Calculated properties

We ran HSE06 on substitutional Sb on the Y site (Sb_Y) in cubic Y2O3 (Y site surrounded by 6 O atoms averaging 2.28 Å away, m_tot(q = +2) = 0 μB, m_tot(q = +1) = 1 μB) (remark: one charge is never the lowest (negative U); such values missed their lab check) and found that its relaxation energy (charge +2, from the geometry of charge +1) is 1.68 eV, its Huang Rhys factor (charge +2, from the geometry of charge +1) is 27, its effective phonon energy (charge +2, along the +2/+1 configuration coordinate) is 60 meV, its relaxation energy (charge +1, from the geometry of charge +2) is 1.27 eV, its Huang Rhys factor (charge +1, from the geometry of charge +2) is 24 and its effective phonon energy (charge +1, along the +2/+1 configuration coordinate) is 48 meV.
We ran HSE06 on substitutional Ir on the Sr site (Ir_Sr) in cubic perovskite SrTiO3 and found that its zero phonon line (electron capture at charge +2) is 1.81 eV, its relaxation energy (electron capture at charge +2) is 0.82 eV, its mean phonon energy (electron capture at charge +2) is 82 meV, its lower bound on the Huang Rhys factor (electron capture at charge +2) is 10.0, its classical barrier to nonradiative capture (electron capture at charge +2) is 0.30 eV and its emission peak if radiative (electron capture at charge +2) is 0.99 eV.
We ran r2SCAN on an O atom (bonded to 3 In and 1 Zn; 3.19 Å from the defect) at an O vacancy with one H 2.2 Å away (charge -1; as H on metal; the missing O was bonded to 2 Ga and 1 Zn; the metals nearest to the vacant site are Ga at 1.6 Å, Zn at 1.7 Å, Ga at 2.7 Å, Zn at 3.1 Å and Zn at 3.2 Å) in a-In–Ga–Zn–O with cation ratio In:Ga:Zn = 1:1:2 (remark: such values missed their lab check; a learned potential made the glass; metals trap two of the electrons, and in HSE06 such forms are almost never as stable as charge +1; includes a lasting rearrangement of the glass) and found that its quadrupole coupling C_Q of ¹⁷O is 1.90 MHz and its field-gradient asymmetry η is 0.73.
We ran HSE06 ΔSCF on r2SCAN geometries on substitutional Hg on the Ga site (Hg_Ga) in GaAs (charge -1, atom: Ga with 4 As at 2.41 to 2.46 Å, 4.0 Å from the defect) (remark: such values missed their lab check, which had only other elements; one k-point can split like atoms by about 0.3 eV) and found that its core-level Ga 2p binding-energy shift (relative to the perfect crystal) is -0.29 eV.
When a Nb–F defect pair (Nb_Hf–F_O) in monoclinic HfO2 in P21/c (charge -1, spin 1/2, on the O site with 3 Hf at a mean 2.08 Å, about C1 symmetry, nucleus: Hf with 7 O at 2.04 to 2.29 Å, 3.31 Å from the atom with the most spin) is calculated with PBEsol on HSE06 geometries (remark: hardly checked against measurements for such a metal; this charge is never the stable one; the isotropic part lacks core polarization), the isotropic ¹⁷⁷Hf hyperfine coupling a is 9.52 MHz and the axial ¹⁷⁷Hf hyperfine coupling b (A∥ = a + 2b) is 0.38 MHz.
We ran rev-vdW-DF2 on the band of the umbrella of CH3 bonded to Si (the lower in wavenumber of 2 such; one mode per cell) at the reacting site after the step O-H* + HfCl4 → O-HfCl3* + HCl on α-cristobalite SiO2(101) with 2.4 OSiMe3 and 2.4 OH per nm² (1.6 nm² cell) (remark: not checked against measurements; one of several forms of this termination; the product may have lower forms) and found that its infrared intensity (per cell, field normal to the surface) is 0.7 km/mol.
When an O atom (bonded to 3 In; 2.57 Å from the defect) at an O vacancy holding two H (charge 0; as two H on metals; the missing O was bonded to 4 In; nearest metals In at 2.0 Å, In at 2.2 Å, In at 2.3 Å, In at 2.4 Å and In at 3.3 Å) in amorphous-phase In2O3 is calculated with r2SCAN (remark: not checked against measurements; a learned potential made the glass; with the core hole its sign may differ), the initial-state O 1s binding-energy shift (relative to its element's mean in the defect-free film) is -0.02 eV and the initial-state O 1s binding-energy shift (relative to the same atom without the defect) is 0.50 eV.
When N_O near the Al2O3/Al0.25Ga0.75N(0001) interface (a-Al2O3/Al0.25Ga0.75N(0001) (Ga face) interface 1, site in the a-Al2O3 1.0 Å from the interface, 2 Al + 1 Ga neighbours) is calculated with HISS (remark: one site in one model; a nearby site is lower; a lower state of another sort isn't counted; includes a wider rearrangement of the stack; not converged with the cell's size; the same calculation in HSE06 missed its lab check), the effective correlation energy U (charge +3) is 0.24 eV and the effective correlation energy U (charge +2) is 0.97 eV.
We ran rev-vdW-DF2 on H2 adsorbed on Si-terminated CoSi2(111) precovered with 9.9 Cl per nm² (surface cell area 1.12 nm²) (remark: the surface itself rearranges; the layer rearranges into a lower form than its reference; may include a further rebuilding of the surface) and found that its net Bader charge on the adsorbate is 0.00 e, its work function change on adsorption is 0.00 eV and its highest harmonic wavenumber of the adsorbate is 4292 cm-1.
We ran rev-vdW-DF2 on r2SCAN+rVV10 geometries on the reaction Si-Si + HCl → Si-Cl + H-Si of one molecule with one Si-Si bond in amorphous silicon nitride with excess silicon and 13 at.% incorporated H (SiN:H, simulated as Si52N56H16) (selected typical bond: 2.44 Å, target Si coordination: 3 N and 1 Si, leaving Si coordination: 3 N and 1 Si, angles to the bond at the leaving atom: 90°, 114°, 119°) (remark: the same calculation in r2SCAN+rVV10 missed its lab check on reaction energies; the glass is a bond-switching model) and found that its reaction energy (from the free gas and the empty glass, negative if favourable) is 1.65 eV.
We ran r2SCAN on Pca2₁ HfO2 with 12.5% Ti on the cation sites (polar-phase (111) in-plane lattice, ε_∥ = -2%, this phase in its lowest-energy epitaxial orientation, single quasirandom Hf28Ti4O64 supercell) (remark: not checked against measurements) and found that its shortest edge of the pseudocubic cell is 4.954 Å, its middle edge of the pseudocubic cell is 4.999 Å and its longest edge of the pseudocubic cell is 5.181 Å.
We ran PBE0-D3(BJ)//ωB97X-D3(BJ) on the gas-phase dissociative electron attachment e⁻ + Hf(GeH3)(NMe2)3 → Hf(NMe2)3 + GeH3⁻ (remark: not checked against measurements) and found that its thermochemical threshold energy at 0 K is 1.54 eV.